Calculated properties

polar o-HfO2 co-doped with cation-site Ta (12.5%) and anion-site N (6.25%), stress-free, one quasi-random Hf28Ta4O60N4 cell | LDA | tr(ε^S)/3 (static, relative): 22.7 | static k value along the long a-axis at fixed strain: 20.6 | κ along b (static, fixed strain): 24.5 | static k value along the polar c axis at fixed strain: 22.9
unsupported (112) nanosheet comprising 10 cationic layers of t-ZrO2 (P42/nmc), indexed on a 3.6 × 3.6 × 5.2 Å cell, bare | r2SCAN+rVV10 (remark: not checked against measurements) | d_1,2 (cation layers numbered from the surface, mean of both surfaces): 1.524 angstrom | d_2,3 (cation layers numbered from the surface, mean of both surfaces): 1.997 angstrom | d_3,4 (cation layers numbered from the surface, mean of both surfaces): 1.790 angstrom | d_4,5 (cation layers numbered from the surface, mean of both surfaces): 1.823 angstrom | d_5,6 (cation layers numbered from the surface, mean of both surfaces): 1.821 angstrom
3C-carborundum (space group F-43m), substitutional erbium impurity at the silicon site, charge -1 | r2SCAN | Er self-force constant (same in all directions): 23.7 eV/Å²
2H-tungsten(IV) selenide (space group P63/mmc), substitutional scandium impurity at the tungsten site | DD-RSH-CAM (remark: a charge may not be stable; this method missed its lab check) | lowest stable defect charge state: -3 e
aqueous In-Sb scission with HBr as the etching species (In(OH)2(H2O)-SbH2 cluster for InSb), 3 further explicit waters, etchant at 1 mol/L, its parts already together, direct path with no adduct | ωB97M-V/C-PCM//B3LYP-D4 (remark: this method missed its lab check; includes the metal's uptake of water; the metal may hold too few waters) | ΔGRC relative to isolated reactants (T = 25 °C): -56.6 kJ/mol | ΔG(TS1) vs. separated reactants (H transfer, 25 °C): 79.7 kJ/mol | free energy ΔG of the uncleaved intermediate (no group other than water added to the metal) measured from the separate reactants at 25 °C: 38.7 kJ/mol | Gibbs energy of the second transition state relative to the separated reactants (In-Br forms and In-Sb breaks, 25 °C): 55.0 kJ/mol | Gibbs free energy of the product complex relative to the separated reactants at 25 °C: -0.6 kJ/mol
a shorted capacitor of wurtzite Al0.67Sc0.33N (0001) between Pt(111) electrodes, 8 cation planes thick, ordered alloy with zigzag chains of the rarer cation, at +2% biaxial strain, fcc Pt strained to fit the film, abrupt single-domain model | spin-polarized r2SCAN+rVV10 on geometries relaxed without spin (remark: the same calculation in r2SCAN+rVV10 missed its lab check; includes any change in the interface's bonding) | ferroelectric modulation of the electron barrier height (polarisation away from minus towards the electrode): -0.10 eV
free pair of neutral niobium and gold atoms, lowest electronic state found, spin-unrestricted | scalar-relativistic r2SCAN | S² expectation value at an internuclear distance of 0.8 Å: 6.03 | S² expectation value at an internuclear distance of 0.9 Å: 6.03 | S² expectation value at an internuclear distance of 1 Å: 6.02 | S² expectation value at an internuclear distance of 1.1 Å: 6.02 | S² expectation value at an internuclear distance of 1.2 Å: 6.02 | S² expectation value at an internuclear distance of 1.3 Å: 6.01
the gas-phase dissociation WO2(NMe2)2⁻ → WO(NMe2)2 + O⁻ | ωB97M-V//ωB97X-D3(BJ) (remark: not checked against measurements) | ΔE_diss(0 K): 6.18 eV
Sr-Au compound SrAu5 (space group P6/mmm) | RPBE + Boltzmann transport (remark: the same calculation in r2SCAN missed its lab check) | a-axis phonon-limited resistivity at 295 K: 22.9 micro-ohm cm | electron-phonon resistivity at 295 K along [001]: 9.33 micro-ohm cm | average electrical resistivity over crystal directions at 295 K, phonon scattering only: 15.4 micro-ohm cm
one Ir atom on defect-free freestanding single-layer 1T-HfS2 | r2SCAN+rVV10 (remark: not checked against measurements; may not be converged) | energy barrier for passing through the monolayer from the landing site: 2.25 eV
the reaction SiHCl* → SiH* + Cl* on Si-terminated MnP-type RhSi(011) (axes b < a < c) | harmonic transition-state theory on RPBE//rev-vdW-DF2 | log10 of the forward rate constant in s⁻¹ at 200 °C: 9.2 | log10 of the forward rate constant in s⁻¹ at 300 °C: 9.8 | log10 of the forward rate constant in s⁻¹ at 400 °C: 10.2 | log10 of the backward rate constant in site⁻¹ s⁻¹ at 300 °C and unit coverages: 7.8
polar o-phase of Hf0.5Zr0.5O2 (Pca2₁), clamped to the polar phase's (001) plane at +3% biaxial strain, in its own lowest orientation, one quasi-random Hf16Zr16O64 cell | HSE06 on r2SCAN+rVV10 geometries (remark: not checked against measurements) | energy of the highest filled state with respect to the polar Pca2_1 film's, with the anions as the alignment reference: -0.03 eV | anion-aligned conduction band edge, with the polar Pca21 film's conduction band edge as zero: -0.11 eV
gaseous MoO(OEt)⁺, triplet, cation of: ethoxooxomolybdenum | r2SCAN-D4//ωB97X-D3(BJ) (remark: the singlet is spin-contaminated, so the true gap is probably about twice this) | singlet–triplet splitting ΔEST (singlet minus triplet, no ZPE): 0.16 eV
bare Mo(110), surface Mo atom (bonded to 10 Mo, and to Cl of the adsorbate; level with the adsorbate-free surface's top heavy atom; one of 7 alike) beside reacted Si2Cl6 (split into 2 × ClSi (on Mo) and 4 × Cl (on Mo)), coverage 0.89 per nm² | RPBE ΔSCF on r2SCAN+rVV10 geometries (remark: its lab check passed, but had no case like this; other products may be lower) | EB(Mo 3d5/2) (EF = 0, calibrated to one experimental line): 227.72 eV | Mo 3d5/2 CLS relative to the substrate component: -0.18 eV
reaction 27 Mo(s) + Mo(PhMe)2(g) → 14 Mo2C(s) + 8 H2(g) | r2SCAN+rVV10//rev-vdW-DF2 (remark: this method missed its lab check, putting depositions too far uphill) | reaction energy without zero-point or thermal corrections: -7.05 eV | ΔG_rxn (200 °C, each gas at 1 bar): -12.98 eV | ΔG_rxn (300 °C, each gas at 1 bar): -13.78 eV | ΔG_rxn (400 °C, each gas at 1 bar): -14.62 eV
otherwise H-passivated Si(001)-(2×1) surface, band of the rock of AsH2 bonded to Ge (one mode per cell) at the reacting site after the step AsH3(g) → AsH2* + H* (at the two atoms of one dimer (bare Ge and bare Ge)), 2.4 nm² cell | PBEsol (remark: not checked against measurements; the product may have lower forms; rough, from few k-points) | in-plane IR intensity per cell (x + y): 59 km/mol